First-principles data

GLLB-SC predicts that B8 barium monoxide (at 4 GPa) has a calculated band-gap energy of 5.22 eV. Experimentally, BaO (NaCl structure, Fm-3m) at ambient pressure has a band gap of 3.98 eV (2 K, direct, at X).
mBEEF gives hexagonal La2Zn2SiGe in P-6m2, hexagonal an atomic volume of 22.6 Å^3/atom.
r2SCAN+rVV10+SOC predicts that tetragonal CaIr2Pb7 in I4/mmm, tetragonal has an average DOS within approximately ±0.2 eV of the Fermi level of 0.466 states/eV per atom.
r²SCAN gives GdSn in Pm-3m (on the lattice of LaSn) (remark: doubtful) an average DOS within approximately ±0.2 eV of the Fermi level of 1.195 states/eV per atom.